First-principles data

## BeTe [F-43m]
r2SCAN meta-GGA results
mean atomic volume: 22.6 Å3/atom

## rhombohedral BiAuS₂ [#166], biaxial ε∥ = -1.5%, (0001) plane
r2SCAN meta-GGA results
mean atomic volume: 28.0 Å3/atom

## hexagonal SnNi₆Hf [#187]
rev-vdW-DF2 results
mean atomic volume: 12.7 Å3/atom

## orthorhombic Hg₂MgSSe₂ [#36]
r2SCAN meta-GGA results
mean atomic volume: 27.1 Å3/atom